According to HSE06, a phosphorus dopant on an aluminum site (P_{Al}) in aluminium nitride (charge +1, spin 1/2, about Cs symmetry, nucleus: N with 1 P at 1.75 Å and 3 Al at 1.93 to 1.96 Å, 1.75 Å from the atom with the most spin) (remark: this charge is never the stable one) has a ¹⁴N Fermi contact hyperfine constant of 49.5 MHz, an axial part b of the ¹⁴N hyperfine interaction (A∥ = a_iso + 2b) of 3.20 MHz, a ¹⁴N quadrupole coupling constant e²qQ/h of 2.32 MHz, an asymmetry parameter of the electric-field-gradient (EFG) tensor of 0.33, a N↑ − N↓ in the atom's Voronoi cell of 0.088 electrons and a l = 0 projected spin population in the atom's PAW sphere of 0.015 electrons.